Calculated properties

| Compound | Space group | Case | Theory | Remark | Result |
|---|---|---|---|---|---|
| clean (110)-oriented RuAl surface | - | surface Ru atom (bonded to 6 Al and 4 Ru, and to F of the adsorbate; level with the adsorbate-free surface's top heavy atom) beside reacted CF (split into C (on Al and Ru) and F (on Al and Ru)), coverage 1.00 × 10¹⁴ cm⁻² | PBEsol ΔSCF on r2SCAN+rVV10 geometries | its lab check passed, but had no case like this; other products may be lower | binding energy offset of the ruthenium 3d5/2 photoemission peak from the substrate's own peak -0.13 eV |
| OsAl | Pm-3m | neutral missing Os atom (v_Os), reference state for the removed atom: pure Os | r2SCAN+rVV10 on rescaled r2SCAN geometries | not checked against measurements | defect formation energy 1.63 eV |
| amorphous oxide with a metal composition of In:Ga:Zn = 1:1:2 | - | Zn atom (bonded to 5 O; to 4 O without the defect; 2.92 Å from the defect) at interstitial H (charge +1; as a hydroxyl; nearest metals Zn at 2.5 Å, Zn at 2.6 Å, Zn at 2.6 Å, Zn at 2.9 Å and Zn at 3.0 Å) | r²SCAN | not checked against measurements; a learned potential made the glass; includes a lasting rearrangement of the glass; without the cell's charged background, about 0.2 eV higher per unit of positive charge; with the core hole its sign may differ | Zn 1s BE shift (initial state only) vs. mean Zn BE of the defect-free film 0.09 eV; initial-state ΔBE(Zn 1s) vs. the same atom without the defect -0.20 eV |
| antiparallel bilayer of boron phosphide on MoS2 midway between AbA Ba and AbA Cb stacking | - | stacking written from the bottom layer up, anion sites capitalized, lattice mismatch fully accommodated by strain | HSE06-D3(BJ) on r2SCAN+rVV10 geometries | not checked against measurements | potential step ΔV (upper minus lower vacuum) 150.0 mV |
| the gas-phase reaction TaH5 + NH3 → TaH4(NH2) + H2 | - | - | ωB97M-V | not checked against measurements; the reactants first form a complex; the barrier from the reactants' complex may be much higher | single-step enthalpy barrier at 298 K from separated reactants -31.2 kJ mol⁻¹; Gibbs free energy of activation at 298 K and 1 bar (one step, relative to separated reactants) 11 kJ mol⁻¹; Gibbs free energy of activation at 500 K and 1 bar (one step, relative to separated reactants) 40 kJ mol⁻¹; Gibbs free energy of activation at 700 K and 1 bar (one step, relative to separated reactants) 69 kJ mol⁻¹; Eyring activation entropy of one step at 298 K and 1 bar, with separated reactants as reference -143 J/(mol K) |
| reaction Si(CH3)2(N(CH3)2)* → N(CH3)2* + Si(CH3)2* on Mo(110) | - | - | optB88-vdW//rev-vdW-DF2 | not checked against measurements | energy of reaction with all species adsorbed separately 0.00 eV |
| fcc Ir(111) with one adsorbed Ru atom per cell | - | 102 Å² surface cell | r²SCAN | - | mean Ir–Ru bond distance across the interface between added atoms and substrate 2.39 Å |
| gas-phase reaction Si(NEt2)4 → SiH(NEt2)3 + EtN=CHMe | - | - | ωB97M-V//PBE0-D3(BJ) | not checked against measurements | reaction enthalpy ΔHr at T = 298 K 153.2 kJ mol⁻¹; Gibbs energy change on reaction at 298 K and 1 bar 81 kJ mol⁻¹; Gibbs energy change on reaction at 500 K and 1 bar 34 kJ mol⁻¹; Gibbs energy change on reaction at 700 K and 1 bar -11 kJ mol⁻¹ |
| non-crystalline InGaZnO4 | - | Zn atom (bonded to 4 O; 3.97 Å from the defect) at an O vacancy holding one H (charge +1; as H on metal; the missing O was bonded to 2 In, 1 Ga and 1 Zn; nearest metals In at 2.0 Å, Zn at 2.1 Å, Ga at 2.2 Å, In at 2.8 Å and Zn at 3.2 Å) | HSE06 on r2SCAN geometries | such values missed their lab check; a learned potential made the glass; the sign means little, as η is near 1 | ⁶⁷Zn NMR quadrupolar coupling parameter C_Q -18.8 MHz |
| clean Cu(111) | - | reaction Mo(NtBu)2(NMe2)2 → Mo(NtBu)2(NMe2)* + NMe2* (Mo(NtBu)2(NMe2)2 = bis(tert-butylimido)bis(dimethylamido)molybdenum), surface cell area 1.48 nm², p = 10 Pa | transition-state theory on optB88-vdW//r2SCAN+rVV10 | r2SCAN+rVV10 missed its lab check on sticking probabilities | Ea(from adsorbed state, 250 °C) in the Arrhenius rate law 0.75 eV; base-10 logarithm of the unimolecular rate constant from the adsorbed state in s⁻¹ at 250 °C 6.5; lg(k_rev/s⁻¹), T = 250 °C 1.0; log10(forward TOF / s⁻¹) at 250 °C, without the back reaction 1.2 |
| wurtzite AlN with Mg on 33.3% of the cation sites and V on 16.7% of the cation sites | - | stress-free, one quasi-random Al24Mg16V8N48 cell, single domain | HSE06 | the same calculation in r2SCAN+rVV10 missed its lab check; functionals disagree widely | piezoelectric tensor component d33 16.4 pm/V; effective thin-film piezoelectric constant d33,f, clamped in plane, along c 10.57 pm/V |
| CaZn5 | P6/mmm | structure optimized with r2SCAN | PBEsol + Boltzmann transport with a constant mean free path | not checked against measurements | orbital contribution to the transverse MR ratio (3-axis avg., B·λ = 100 T·nm) 2.6 %; orbital contribution to the transverse MR ratio (3-axis avg., B·λ = 1000 T·nm) 59 %; orbital Δρ∥/ρ0 averaged over three axes at Bℓ = 100 T·nm 1.1 %; orbital Δρ∥/ρ0 averaged over three axes at Bℓ = 1000 T·nm 17 % |
| missing O atom with H added, near the boundary of amorphous SiO2 on amorphous InGaZnO4 | - | within non-crystalline InGaZnO4, 0.7 Å from interface no. 2 | HSE06 | one site in one model; the passivant doesn't stay bonded at the defect; its depth differs with its charge | net spin moment, q = +3 0.00 μB; H–O bond length, the shortest bond of the H atom, in charge state +3 0.975 Å; intrinsic atomic orbital (IAO) partial charge of H in charge state +3 0.41 e |
| In dangling bond with two P and one O back bonds near the interface between HfO2 and In-terminated InP(001) | - | 0.9 Å into the InP from interface 2, the lower cation-terminated (001) face of InP against HfO2, total charge +1, reaction: In-H + H in a bond of the channel → bare In + H2 | r²SCAN | one path at one site in one model; the bonds that change differ from those named; the reactants have a lower arrangement; not checked against measurements | energy of the initial structure minus the summed energies of a lone neutral dangling bond, a gas-phase H2 molecule and a hole at the InP VB maximum -0.35 eV |
| Si-I | - | B-C pair (B_Si–C_i), charge 0, spin 1/2, about C2v symmetry, nucleus: Si with 4 Si at 2.34 to 2.36 Å, 4.55 Å from the atom with the most spin, mean of 4 alike | DD-PBE0 on HSE06 geometries | the isotropic part lacks core polarization | isotropic ²⁹Si hyperfine parameter A_iso -2.99 MHz; anisotropic HF interaction constant b for ²⁹Si (defined by A∥ = a + 2b) -1.16 MHz |
| CH3C(C)CHC(CH2)CH3* on Ru(0001) | - | - | rev-vdW-DF2 | this method missed its lab check | energy of formation from CH4(g) and H2(g) 4.32 eV |